Crystal, Space group, Method, Result
CdCaF4, #141, PBEsol, polycrystalline shear modulus in the Voigt-Reuss-Hill approximation 35.43 GPa; Hill-averaged Young's modulus 94.71 GPa; VRH Poisson's ratio 0.337; longitudinal sound speed in the polycrystalline material 5.472 km s⁻¹; polycrystalline transverse sound velocity 2.715 km s⁻¹
Hg3ZnSeTe3, #160, PBEsol, polycrystalline shear modulus in the Voigt-Reuss-Hill approximation 15.27 GPa; Hill-averaged Young's modulus 41.19 GPa; elastic stiffness constant C11 69.16 GPa; elastic stiffness constant C12 34.61 GPa; elastic stiffness constant C13 30.93 GPa; elastic stiffness constant C33 77.33 GPa
Pd3MoSe8, #148, SevenNet-l3i5 (machine-learned potential), polycrystalline shear modulus in the Voigt-Reuss-Hill approximation 15.38 GPa; Hill-averaged Young's modulus 43.57 GPa; largest normal-mode wavenumber at the simulation cell's Brillouin-zone center 191.1 1/cm; excess enthalpy over a mechanical mixture of Pbca PdSe2 and Pbca MoSe2 -14.98 meV/atom; VRH Poisson's ratio 0.416; longitudinal sound speed in the polycrystalline material 3.879 km s⁻¹
Cu3Pt2Co, #63, MACE-MPA-0 (machine-learned potential), polycrystalline shear modulus in the Voigt-Reuss-Hill approximation 61.78 GPa; Hill-averaged Young's modulus 165.9 GPa; largest normal-mode wavenumber at the simulation cell's Brillouin-zone center 218.8 1/cm; excess enthalpy over a mechanical mixture of P63/mmc CoCu and P63/mmc PtCu 6.693 meV/atom; VRH Poisson's ratio 0.343; longitudinal sound speed in the polycrystalline material 4.386 km s⁻¹
Nb4Al, #12, PET-OMat-S (machine-learned potential), polycrystalline shear modulus in the Voigt-Reuss-Hill approximation 40.11 GPa; Hill-averaged Young's modulus 110.7 GPa; VRH Poisson's ratio 0.380; longitudinal sound speed in the polycrystalline material 5.280 km s⁻¹; polycrystalline transverse sound velocity 2.327 km s⁻¹; elastic Debye temperature θD 299.1 K
AgLaRu2Ge2, P4mm, PET-OMat-S (machine-learned potential), polycrystalline shear modulus in the Voigt-Reuss-Hill approximation 27.62 GPa; Hill-averaged Young's modulus 75.73 GPa; elastic stiffness constant C11 169.9 GPa; elastic stiffness constant C12 64.46 GPa; elastic stiffness constant C13 63.16 GPa; elastic stiffness constant C33 159.5 GPa
Pt4Sc2YLaMg2, #21, PET-MAD-S 1.6 (machine-learned potential), polycrystalline shear modulus in the Voigt-Reuss-Hill approximation 17.51 GPa; Hill-averaged Young's modulus 49.41 GPa; largest normal-mode wavenumber at the simulation cell's Brillouin-zone center 342.2 1/cm; excess enthalpy over a mechanical mixture of I-4m2 MgLaScPt2 and I-4m2 MgYScPt2 1.111 meV/atom; VRH Poisson's ratio 0.411; longitudinal sound speed in the polycrystalline material 3.592 km s⁻¹
Ga2MgTe2Se2, #5, SevenNet-0 (machine-learned potential), polycrystalline shear modulus in the Voigt-Reuss-Hill approximation 11.67 GPa; Hill-averaged Young's modulus 30.60 GPa; largest normal-mode wavenumber at the simulation cell's Brillouin-zone center 245.7 1/cm; excess enthalpy over a mechanical mixture of I-4 MgGa2Te4 and I-4 MgGa2Se4 0.094 meV/atom; VRH Poisson's ratio 0.311; longitudinal sound speed in the polycrystalline material 3.018 km s⁻¹
Zn3Mg3S2Se2Te2, #1, PET-MAD-S 1.6 (machine-learned potential), polycrystalline shear modulus in the Voigt-Reuss-Hill approximation 21.45 GPa; Hill-averaged Young's modulus 56.51 GPa; largest normal-mode wavenumber at the simulation cell's Brillouin-zone center 348.7 1/cm; excess enthalpy over a mechanical mixture of Cm Zn3SSeTe and Cm Mg3SSeTe 21.87 meV/atom; VRH Poisson's ratio 0.317; longitudinal sound speed in the polycrystalline material 4.425 km s⁻¹
Ga3AlP2Sb2, Pmm2, LDA, polycrystalline shear modulus in the Voigt-Reuss-Hill approximation 41.51 GPa; Hill-averaged Young's modulus 103.9 GPa; VRH Poisson's ratio 0.251; Vickers hardness (empirical model) 6.268 GPa; longitudinal sound speed in the polycrystalline material 5.121 km s⁻¹
Al2Lu3Y3O2, #69, MACE-MPA-0 (machine-learned potential), polycrystalline shear modulus in the Voigt-Reuss-Hill approximation 53.93 GPa; Hill-averaged Young's modulus 132.2 GPa; largest normal-mode wavenumber at the simulation cell's Brillouin-zone center 362.1 1/cm; VRH Poisson's ratio 0.226; longitudinal sound speed in the polycrystalline material 4.671 km s⁻¹; polycrystalline transverse sound velocity 2.780 km s⁻¹
SnPt2ZnSr, #119, PET-MAD-S 1.6 (machine-learned potential), polycrystalline shear modulus in the Voigt-Reuss-Hill approximation 27.38 GPa; Hill-averaged Young's modulus 74.80 GPa; elastic stiffness constant C11 118.4 GPa; elastic stiffness constant C12 66.57 GPa; elastic stiffness constant C13 84.98 GPa; elastic stiffness constant C33 140.5 GPa